Computed values

Formula; Symmetry; Case; Method; Remark; Result; lab value
planar-constrained hexagonal h-GaN with 12.5% of the cations replaced by Mg and 12.5% by Zr; -; stress-free, one quasi-random Ga36Mg6Zr6N48 cell; DFT (PBEsol); not checked against measurements; "cell parameter a 3.401 Å; c lattice parameter 4.640 Å"; -
wurtzite GaN containing 33.3 at.% scandium relative to total cations; -; stress-free, one quasi-random Ga32Sc16N48 cell; DFT-LDA; -; "cell parameter a 3.270 Å; c lattice parameter 5.142 Å"; -
zinc blende AlN with Mg on 4.17% of the cation sites and Ti on 4.17% of the cation sites; -; stress-free, one quasi-random Al44Mg2Ti2N48 cell; r²SCAN+rVV10; not checked against measurements; cell parameter a 4.388 Å; -
8-formula-unit SrTiO3 perovskite supercell with 4 Ba substituted for Sr; -; one quasi-random cell, (001) film at +3% biaxial strain, space group Ama2, pseudocubic axes a ≤ b; DFT-LDA; "not checked against measurements; for one orientation of the dopants"; "lattice parameter along the a axis 4.018 Å; length of lattice vector b 4.018 Å; unit cell parameter c 3.820 Å; V_cell/Z 61.67 Å^3; mean octahedron–anion–octahedron bond angle 170.6 deg"; -
ZrGa; I4_1/amd, no. 141; -; r2SCAN meta-GGA; -; "unit-cell edge length a 3.874 Å; unit-cell parameter c 20.474 Å"; a = 3.865, c = 20.56 Å (α, MoB type)
wz-GaN with Sc on 16.7% of all cation sites, ordered into alternate cation layers along c; -; stress-free, Ga40Sc8N48 cell; DFT (PBEsol); -; "cell parameter a 3.237 Å; c lattice parameter 5.211 Å"; -
rutile-phase TiO2 containing 2 Ga in place of Ti and 1 vacant O site per 8 formula units; -; lowest arrangement found, stress-free, space group P1, the ideal rutile cell's axes a ≤ b; DFT (PBEsol); not checked against measurements; "lattice parameter along the a axis 4.593 Å; length of lattice vector b 4.596 Å; unit cell parameter c 2.968 Å; V_cell/Z 31.32 Å^3; maximum deviation of the cell angles from 90° 1.9 deg"; -
rock salt Al0.75Sc0.25N with compensating vacancies on 4.17% of the cation sites and compensating vacancies on 4.17% of the N sites; -; stress-free, one quasi-random Al34Sc12N46 cell; r²SCAN+rVV10; -; cell parameter a 4.185 Å; -
anatase TiO2 with 1 Sn for Ti in 8 formula units; -; (001) film at +2% biaxial strain, space group P2, the ideal anatase cell's axes a ≤ b; DFT (PBEsol); not checked against measurements; "lattice parameter along the a axis 3.863 Å; length of lattice vector b 3.863 Å; unit cell parameter c 9.491 Å; V_cell/Z 35.40 Å^3; maximum deviation of the cell angles from 90° 0.1 deg"; -
anatase phase of TiO2; -; (001) film at +3% biaxial strain, space group P41212, the ideal anatase cell's axes a ≤ b; DFT (PBEsol); not checked against measurements; "lattice parameter along the a axis 3.883 Å; length of lattice vector b 3.883 Å; unit cell parameter c 9.171 Å; V_cell/Z 34.57 Å^3"; -
Pca2₁ Hf0.5Zr0.5O2 with 6.25% Ti on the cation sites; -; (111) film at +1% biaxial strain, one quasi-random Hf15Zr15Ti2O64 cell; r2SCAN meta-GGA; not checked against measurements; "cell parameter a 5.299 Å; unit-cell dimension along the b axis 5.047 Å; c lattice parameter 5.078 Å"; -
Mg/Ti co-doped zinc-blende AlN (8.33% Mg and 8.33% Ti, as fractions of cation sites); -; stress-free, one quasi-random Al40Mg4Ti4N48 cell; DFT (PBEsol); not checked against measurements; cell parameter a 4.419 Å; -